Simulation summary

Ra2Sn (Fm-3m) by r²SCAN → electron density of states mass 0.20 m_e, effective density of conduction states at 300 K 2.2e+18 per cm³, distance to the next conduction band 0.67 eV, hole mass 0.92 m_e, hole density of states mass 3.3 m_e, effective density of valence states at 300 K 1.5e+20 per cm³
antifluorite K2PtCl6 by r2SCAN+rVV10 → electron density of states mass 1.3 m_e, effective density of conduction states at 300 K 3.8e+19 per cm³, distance to the next conduction band 0.95 eV, hole mass 2.5 m_e, hole density of states mass 12 m_e, effective density of valence states at 300 K 1.1e+21 per cm³
monoclinic Mg7Al22O40 (Cm) by r²SCAN → electron density of states mass 0.66 m_e, effective density of conduction states at 300 K 1.4e+19 per cm³, distance to the next conduction band 0.71 eV, hole mass 4.8 m_e, hole density of states mass 5.7 m_e, effective density of valence states at 300 K 3.4e+20 per cm³
trigonal CsYMgCl6 (P312) by r2SCAN+rVV10 → electron density of states mass 6.7 m_e, effective density of conduction states at 300 K 4.3e+20 per cm³, distance to the next conduction band 0.11 eV, hole mass 6.0 m_e, hole density of states mass 13 m_e, effective density of valence states at 300 K 1.1e+21 per cm³
monoclinic Zn(IO3)2 (P21) by r²SCAN → electron density of states mass 2.1 m_e, effective density of conduction states at 300 K 7.9e+19 per cm³, distance to the next conduction band 0.20 eV, hole mass 4.2 m_e, hole density of states mass 8.7 m_e, effective density of valence states at 300 K 6.4e+20 per cm³
Cs2NaInBr4 (P2/m) by r2SCAN+rVV10 → electron density of states mass 0.67 m_e, effective density of conduction states at 300 K 1.4e+19 per cm³, distance to the next conduction band 0.87 eV, hole mass 1.6 m_e, hole density of states mass 1.6 m_e, effective density of valence states at 300 K 5e+19 per cm³
rhombohedral Mg3IrO6 (R-3) by r²SCAN → electron density of states mass 4.9 m_e, effective density of conduction states at 300 K 2.7e+20 per cm³, distance to the next conduction band of its spin 0.00 eV, distance to the conduction bottom of the other spin 0.15 eV, hole mass 3.2 m_e, hole density of states mass 8.0 m_e
rhombohedral CdCoF6 (R-3) by r2SCAN+U → electron density of states mass 15 m_e, effective density of conduction states at 300 K 1.4e+21 per cm³, distance to the next conduction band of its spin 0.35 eV, hole mass 10 m_e, hole density of states mass 17 m_e, effective density of valence states at 300 K 1.7e+21 per cm³